First-principles data

| crystal | space group | case | functional | remark | result |
|---|---|---|---|---|---|
| Zn$_2$SiO$_4$-III | - | (010) biaxial strain, ε = +0.5% | r²SCAN | - | longest center-to-vertex distance in the O coordination polyhedron 1.634 angstrom; out-of-plane strain normal to (010) -0.477 % |
| monoclinic Ba$_2$BiSbO$_6$ | - | +1% [100] uniaxial strain | r²SCAN | - | longest center-to-vertex distance in the O coordination polyhedron 2.006 angstrom; average strain perpendicular to the loading direction -0.284 % |
| V$_3$GaO$_8$ | #8 | -1.2% [010] uniaxial strain | r²SCAN | - | longest center-to-vertex distance in the O coordination polyhedron 2.232 angstrom; average strain perpendicular to the loading direction 0.405 % |
| CN2OS2 | P212121 | at 2 GPa | r2SCAN+D3(BJ) | - | longest center-to-vertex distance in the O coordination polyhedron 1.466 angstrom; volume change -11.74 % |
| Li2O | Pnma | - | r²SCAN | - | longest center-to-vertex distance in the O coordination polyhedron 2.074 angstrom |
| GaO | Immm | at 2 GPa | r²SCAN | - | longest center-to-vertex distance in the O coordination polyhedron 2.075 angstrom; volume change -1.801 % |
| PbBiVO5 | P-1 | at 10 GPa | GGA-PBEsol | - | longest center-to-vertex distance in the O coordination polyhedron 2.140 angstrom; volume change -16.19 % |
| PbO | Pnma | at 3 GPa | r2SCAN+rVV10 | doubtful | longest center-to-vertex distance in the O coordination polyhedron 2.415 angstrom |